First-principles data

DD-PBE0 run on hydrogen interstitial defect in amorphous Al-Sn-Zn oxide of metal composition Al:Sn:Zn = 1:2:4 (remark: a learned potential made the glass; not checked against measurements; some of its traps are shallow in r2SCAN, and may ionise in a larger cell) finished: site-to-site spread (1σ) in the energy of an OH group next to two trapped electrons, referenced to the hydride, for charge state -1 = 0.42 eV
HSE06 (relaxed in HSE06) run on amorphous indium silicon oxide (In:Si = 14:1 in atomic ratio) with interstitial hydrogen (remark: a learned potential made the glass; not checked against measurements; some of its traps are shallow in r2SCAN, and may ionise in a larger cell) finished: site-to-site spread (1σ) in the energy of an OH group next to two trapped electrons, referenced to the hydride, for charge state -1 = 0.33 eV